Simulation summary

* amorphous Si3N4 with 4.3 NH2 and 4.3 NH per nm², reaction Mo(cht)(CO)3 → Mo(cht)(CO)2* + CO (Mo(cht)(CO)3 = tricarbonyl(cycloheptatriene)molybdenum), 1.16 nm² cell: r2SCAN+rVV10 (remark: one patch of a glass that a learned potential made; the slab has a lower form) dTS(Mo–N) of the bond formed in the reaction 2.40 angstrom, Mo–C separation at the saddle point for the bond that breaks 2.65 angstrom, lower limit of the transition-state imaginary frequency 100 1/cm, zero-point correction to the TS energy referenced to the separated reactants -0.01 eV